Formula  Symmetry  Case  Functional  Remark  Result
AuPb2Sn2  Ccc2, #37  (001) plane strained biaxially by -1%  MACE-MPA-0 (machine-learned potential)  -  strain energy 0.902 meV/atom; mean in-plane stress σ∥ (positive = tensile) -0.519 GPa
Zn6SeS2Te3  P31m, #157  -  PET-OMat-S (machine-learned potential)  -  lowest optical-branch frequency at the BZ center (negative for an imaginary mode) 45.68 cm^-1
CuMgSe2  R3m  -  GGA-PBEsol  -  density of states within about 0.2 eV of the Fermi energy 0.590 states/eV per atom; average Fermi velocity 3.589 10⁵ m/s
ruthenium tetroxide  C2/c, #15  at 4 gigapascals  r2SCAN+rVV10  -  conduction-band effective mass 2.96 m_e
ordered AgGa0.5Al0.5S2  I-4, #82  (001) plane strained biaxially by +0.8%  GGA-PBEsol  -  a 5.686 angstrom; unit-cell edge length c 10.34 angstrom; density ρ 4.377 g/cm3; mean nearest-neighbor separation 2.331 angstrom; shortest center-to-vertex distance in the Ag coordination polyhedron 2.512 angstrom; maximum distance from Ag to its first-shell neighbors 2.515 angstrom
BiSbSe2Te  -  sheet  MACE-MPA-0 (machine-learned potential)  -  lowest optical-branch frequency at the BZ center (negative for an imaginary mode) 43.68 cm^-1
ScB2N3  P63/mmc  on the lattice of AlB2N3  LDA  -  density of states within about 0.4 eV of the Fermi energy 0.232 states/eV per atom
InNbO4  P2/c  -  r²SCAN  -  formation enthalpy -2.51 eV per atom
aluminum nitride  -  sheet  GGA-PBEsol  -  ionization potential 5.42 eV
BaSc2HfO6  R32, #155  -  GGA-PBE  -  conduction-band effective mass 0.50 m_e
GeTe  -  sheet  GGA-PBEsol  -  in-plane ⟨Y2D⟩ 51.29 N/m
ordered W0.25Mo0.75N  C2/m, #12  -  r²SCAN  -  a 12.40 angstrom; unit cell dimension b 2.854 angstrom; unit-cell edge length c 4.951 angstrom; density ρ 10.89 g/cm3; mean nearest-neighbor separation 2.161 angstrom; interaxial angle β in the conventional cell 113.3 °
Sc3InN4  Cmmm  -  GGA-PBE  -  formation enthalpy -1.34 eV per atom
Mn4Ni3Pd  Im-3m, #229  at 4 gigapascals  LDA  -  a 5.677 angstrom; density ρ 9.117 g/cm3; mean nearest-neighbor separation 2.458 angstrom; shortest center-to-vertex distance in the Mn coordination polyhedron 2.458 angstrom; maximum distance from Mn to its first-shell neighbors 2.458 angstrom; volumetric change -2.061 %
HfSnSi2O8  I-4m2, #119  (001) plane strained biaxially by -2.4%  GGA-PBE  without LO-TO splitting  top zone-centre optical mode 1007 cm^-1
TaGe  R-3m, #166  -  r²SCAN  doubtful: it includes the strain energy of another functional's geometry  formation enthalpy 0.58 eV per atom
Pb2SeTe  P4/mmm  -0.75% uniaxial strain along [110]  PET-OMAD-S (machine-learned potential)  -  volume 30.9 Å^3/atom
MgCu2  Fd-3m, #227  -  PET-MAD-S 1.6 (machine-learned potential)  -  lowest optical-branch frequency at the BZ center (negative for an imaginary mode) 106.0 cm^-1
ordered HgSe0.4Te0.6  R3m, #160  -  AM05  -  theoretical energy gap 0.00 eV
Fe5Co4Pt2Ni3  P4mm, #99  -  GGA-PBE  -  density of states within about 0.4 eV of the Fermi energy 0.989 states/eV per atom; spin polarization P close to the Fermi level -58.00 %; largest local magnetic moment (spin contribution) 2.823 μB
AlGa3Sb4  P-43m  -  GGA-PBE  -  formation enthalpy -0.16 eV per atom
antifluorite lithium oxide  -  (111) plane strained biaxially by -1.6%  GGA-PBEsol  -  theoretical minimum direct energy gap 5.469 eV
MgZn3Se4  P3m1  -  r²SCAN  -  theoretical energy gap 1.92 eV
ordered Hf0.5Ti0.5S2  P-4m2, #115  -  MACE-MPA-0 (machine-learned potential)  -  formation enthalpy -1.12 eV per atom